Within DFT-PBE, AlB₂P₂Sb (space group #156) (lattice parameters set to AlB₂P₂As values) is found to have a mean distance to the nearest neighbour of 2.065 Å and a mean distance from the Sb site to its 4 nearest neighbours of 2.186 Å.